Computed values

The Ge-Sc pair (GeAl–ScAl) in AlN (aluminum nitride) (charge 0, spin 1/2, about C1 symmetry, nucleus: Al with 4 N at 1.87 to 1.90 Å, 3.17 Å from the atom with the most spin) was studied in DD-PBE0 on HSE06 geometries (remark: this charge is never the stable one), where its ²⁷Al nuclear quadrupole coupling constant (NQCC) equals -2.19 MHz and its Voronoi atomic spin population ρ equals 0.010 electrons.